DFT results

We ran PBEsol on HSE06 geometries on an O vacancy with added H (charge -1; 0.9 Å into the amorphous SiO2 from the interface at the Ga face (0001) of GaN; nearest its centre are H at 0.0 Å, Ga at 1.5 Å and O at 2.5 Å) in a stack of SiO2 on the polar faces of GaN (remark: atoms' shifts narrowly missed their lab check; one small model of the interface; atoms move off their sites) and found that its initial-state ΔBE(Ga 2p) due to the defect (single atom, lower ΔBE of 2 site types 3.6 Å from defect center) is -0.57 eV and its defect-induced Ga 2p XPS binding energy shift in the initial-state approximation for the one atom of the higher-valued of 2 types located 3.6 Å from the center of the defect is -0.40 eV.

We ran PBEsol on HSE06 geometries on a Ga vacancy (charge -2; spin moment 1 μB; 4.2 Å into the GaN from the interface at the N face (000-1) of GaN; nearest its centre are N at 2.1 Å, N at 2.1 Å and N at 2.2 Å) in a stack of Al2O3 on GaN(0001) (remark: atoms' shifts narrowly missed their lab check; one small model of the interface; the glass has partly ordered) and found that its initial-state defect-induced Ga 2p BE shift (mean of 2 atoms, 3.2 Å from the defect's centre, 3rd highest of 3 sorts there) is -0.95 eV, its defect-induced Ga 2p core-level binding energy shift (initial-state approximation, single atom at 3.2 Å from the defect centre, 2nd highest in value of 3 groups there) is -0.91 eV, its initial-state Ga 2p binding-energy shift caused by the defect (mean over 2 atoms 3.2 Å from the defect's centre, the highest in value of 3 sorts there) is -0.73 eV and its defect-induced initial-state N 1s core-level shift for one atom 3.2 Å from the defect center is -0.68 eV.